Simulation summary

With DFT (PBE), we obtain for a Hf dopant on a Nb site in TiNbN₂ in Pmm2 (sublattice concentration 1/8) a lattice constant a of 2.796 Å, a lattice constant b of 2.942 Å, a lattice constant c of 5.092 Å, a mean distance from the doped site to its 6 nearest neighbours of 2.233 Å and a change in volume per atom of 0.721 %.

With DFT (PBE), we obtain for the (11-20) surface of Pb4SnS2Se3 in R-3m (6.5 Å film) a surface energy of 0.46 J/m2.